First-principles data

When the reaction CO* → C* + O* on Mo/N-terminated β-Mo2N(001) is calculated with rev-vdW-DF2, the d(C–O) at the transition state for the bond being cleaved is 1.83 angstrom, the absolute value of the transition-state imaginary frequency, frozen slab is 535 1/cm, the q_ads(TS), net Bader charge is -1.63 e and the E_ZPE(TS) − E_ZPE(IS) is -0.04 eV.

We ran r²SCAN+rVV10 on atomic F adsorbed on bare θ-TaN(0001), ending in Ta (coverage 1.12 per nm²) (remark: the surface is metastable, as it has a lower form) and found that its total Bader charge summed over the adsorbate atoms, net of nuclear charge is -0.77 e, its change in surface work function due to the adsorbate is -0.13 eV and its adsorbate magnetic moment, Hirshfeld spin analysis, magnitude is 0.00 μ_B.

We ran DFT (r2SCAN) on tetragonal (P42/nmc) Hf0.5Zr0.5O2 with Sc on 6.25% of the cation sites and W on 3.12% of the cation sites (stress-free, one quasi-random Zr15Hf14Sc2WO64 cell) (remark: not checked against measurements) and found that its orientationally averaged ε∞ is 4.93.

We ran hybrid DFT (HSE06) on a nitrogen interstitial defect (N_i) in 4H-carborundum (4H polytype, charge 0, spin 1/2, about Cs symmetry, nucleus: C with 4 Si at 1.84 to 1.89 Å, 3.83 Å from the atom with the most spin) and found that its A_iso(¹³C) is 12.6 MHz, its ¹³C anisotropic hyperfine parameter b (A∥ = a + 2b) is 1.71 MHz, its net spin within the atom's Voronoi cell is 0.015 electrons, its integrated s spin density inside the atomic PAW sphere is 0.002 electrons and its integrated p spin density inside the atomic PAW sphere is 0.008 electrons.

When orthorhombic NbOsTe4 [Pmn21, no. 31] (r2SCAN-optimized geometry with lattice parameters a < b < c) is calculated with DFT (r2SCAN) (remark: without dispersion, so weakly bound layers or chains may lie too far apart), the Sharvin conductance per unit area through the (001) plane is 0.0580 ×10¹⁵ S/m², the Sharvin conductance per unit area through the (100) plane is 0.204 ×10¹⁵ S/m², the Sharvin conductance per unit area through the (010) plane is 0.0890 ×10¹⁵ S/m², the Sharvin conductance per unit area through the (110) plane is 0.196 ×10¹⁵ S/m², the Sharvin conductance per unit area through the (101) plane is 0.197 ×10¹⁵ S/m² and the Sharvin conductance per unit area through the (011) plane is 0.0819 ×10¹⁵ S/m².

We ran hybrid DFT (HSE06) on the nitrogen-carbon pair (N_i–C_Si) in c-elemental silicon (lowest-energy structure taken separately for each charge) and found that its ΔEf (q = -1, EF = E_VBM) at a hydrostatic volume change ΔV/V0 = -1.5% is -147 meV, its ΔEf (q = -1, EF = E_VBM) at a hydrostatic volume change ΔV/V0 = +1.5% is 138 meV, its change in defect formation energy at -1% strain under uniaxial stress along [110] for charge state -1, most favorable orientation, Fermi level at the VBM is -197 meV and its change in defect formation energy at +1% strain under uniaxial stress along [110] for charge state -1, most favorable orientation, Fermi level at the VBM is -53 meV.

When a Cl atom (in Cl3Si; bonded to Si) of the adsorbed product of the step O-H* + SiCl4 → O-SiCl3* + HCl on hydroxylated monoclinic ZrO2(-111), with 4.5 bridging OH per nm² (coverage 0.75 per nm²) is calculated with HSE06 ΔSCF on r²SCAN+rVV10 geometries (remark: its lab check passed, but had no case like this; the product may have lower forms), the EB(Cl 2p3/2) (adsorbate-free surface E_vac = 0, calibrated to one experimental line) is 205.06 eV.

We ran r²SCAN+rVV10 on single Cr atom on freestanding 1T-HfSe2 monolayer with one Se vacancy in the top Se layer (as-landed position, atom supplied from below) (remark: the spin state depends on the k-mesh) and found that its Hirshfeld-partitioned spin magnetization on Cr is 3.91 μ_B and its total spin moment M_tot is 2 μ_B.